## monoclinic titanium vanadium carbide Ti2V2C3 in C2/m, (001) facet, 14.8-Å-thick slab
DFT-PBEsol results
spin polarisation near the Fermi level: -7.34 %
largest spin moment on one atom: 0.491 μB

## NbZnGa in P4/nmm, (100) surface, 7.3 Å film
DFT-r2SCAN results
work function: 4.5 eV

## anticotunnite magnesium silicide, (010) facet, 8.3-Å-thick slab
DFT (LDA) results
work function: 3.9 eV

## orthorhombic intermetallic MnFePd2Ni4 in Pmm2, neutral Ni-site vacancy (site 1 of 4), supercell size: 32 atoms, reference: pure elements
DFT-r2SCAN results
defect formation energy: 1.7 eV

## orthorhombic intermetallic TaVMn in Imma, neutral Mn-site vacancy, 36-atom host supercell
DFT-HSE06 results
remark: doubtful: the cells may be in different spin or electronic states, so their differences needn't come from the stated change
density of states within about 0.4 eV of the Fermi level: 0.516 states/eV per atom

## cubic As1 Cs2 F6 Rb1 in Fm-3m, (110) facet, 10.0-Å-thick slab
DFT-r2SCAN results
electron affinity: 1.1 eV

## monoclinic magnesium silver indium sulfide Mg2AgInS4 in Cm, (010) facet, 8.1-Å-thick slab
DFT-r2SCAN results
electron affinity: 4.0 eV

## monoclinic yttrium rhodium nickel boride YRh2NiB in P2/m, O dopant on a B site, 1 of 6 replaced
DFT-r2SCAN results
lattice constant a: 3.963 Å
lattice constant b: 4.198 Å
lattice constant c: 4.201 Å
mean distance from the doped site to its 6 nearest neighbours: 2.089 Å
change in volume per atom: 0.677 %

## monoclinic pentavanadium octasulfide in C2/m, Bi dopant on a vanadium site (site 1 of 3), 1 of 10 replaced
r²SCAN+D3(BJ) results
remark: doubtful: it includes the strain energy of another functional's geometry
substitution energy: 2.5 eV

## hexagonal intermetallic LaHg2 in P6/mmm, (11-20) facet, 12.5-Å-thick slab
rev-vdW-DF2 results
work function: 4.0 eV

## Ca4In8O15N in P1
SOGGA11 results
largest spin moment on one atom: 0.469 μB

## tetragonal Ni9 Sb2 Si1 in P4/mmm, neutral Sb-site vacancy, 48-atom host supercell
SG4 results
density of states within about 0.4 eV of the Fermi level: 0.742 states/eV per atom

## hexagonal cobalt germanide Co7Ge4 in P-6m2, neutral Co self-interstitial, supercell size: 33 atoms, chemical potential limit: Co-rich
DFT-PBEsol results
remark: doubtful
defect formation energy: -0.3 eV

## tetragonal intermetallic LaIrPdGa2 in P4/nmm, neutral Ga-site vacancy (5-fold site), supercell size: 30 atoms, reference: pure elements
optB88-vdW results
remark: doubtful: it includes the strain energy of another functional's geometry
defect formation energy: 1.0 eV

## TiAgAl2 in P4mm, (110) surface, 8.4 Å film
r²SCAN+SOC results
density of states within about 0.2 eV of the Fermi level: 0.595 states/eV per atom

## monoclinic zirconium aluminum germanide Zr4AlGe7 in C2
DFT-r2SCAN results
lattice constant a: 5.374 Å
lattice constant b: 5.374 Å
lattice constant c: 15.32 Å

## monoclinic Bi1 In1 Sb2 Se6 in Cm, sheet, 2L
rVV10 results
mean electron mass: 0.15 electron masses

## orthorhombic intermetallic Y6Rh5Ga in Immm, (001) facet, 14.5-Å-thick slab
N12 results
remark: doubtful: it includes the strain energy of another functional's geometry
surface energy: 1.4 J/m²

## TiV5 in Cmmm, (100) surface, 4.3 Å film
HSEsol results
calculated band gap: 0.0 eV

## cubic intermetallic RuFeRhGa in F-43m
SevenNet-0 (machine-learned potential) results
bulk modulus: 203 GPa

## hexagonal intermetallic HfNiGa in P-62m, (10-10) facet, 5.9-Å-thick slab
r²SCAN+SOC results
remark: doubtful: it includes the strain energy of another functional's geometry
surface energy: 2.4 J/m²

## tetragonal Al2 Ga2 In1 Ir1 Nd1 in P-4m2
DFT-PBEsol results
volume: 19 Å³ per atom

## Ag4Al3 in I4mm, Pb substituting for Al (site 1 of 3), 1 in 15
r²SCAN+SOC results
density of states within about 0.4 eV of the Fermi level: 0.324 states/eV per atom

## Cd3ZnS2Te2 in P3m1
Stillinger-Weber (force field) results
remark: without LO-TO splitting
top optical phonon: 409 cm⁻¹